DFT results

Crystal & Space group & Case & Theory & Remark & γ_surf [J/m²] \\
\hline
LaAgOSe & P4/nmm, tetragonal & (101) slab, 11.2 Å slab & r²SCAN & - & 0.8 \\
SrAl & R-3m, rhombohedral & (11-20) slab, 11.2 Å slab & HSE03 & doubtful: it includes the strain energy of another functional's geometry & 0.7 \\
Bi3SbTe6 & P21/m & (010) surface, 8.6 Å film & GGA-PBEsol & - & 0.3 \\
NbCrTe5 & P21/m, monoclinic & (100) slab, 8.8 Å slab & r²SCAN & doubtful: it includes the strain energy of another functional's geometry & 0.6 \\
AuInSn2 & R3m, rhombohedral & (11-20) slab, 6.5 Å slab & rMS-RPBEl & doubtful: it includes the strain energy of another functional's geometry & 0.3 \\
Pd8Sn & I4/mmm, tetragonal & (110) slab, 17.6 Å slab & TM & doubtful: it includes the strain energy of another functional's geometry & 2.0 \\
yttrium disulfide & P21/c, monoclinic & (001) slab, 15.4 Å slab & GGA-PBEsol & - & 0.9 \\
Ir5InGa4 & P4/mmm & (110) surface, 8.5 Å film & r2SCAN+D3(BJ) & - & 2.0 \\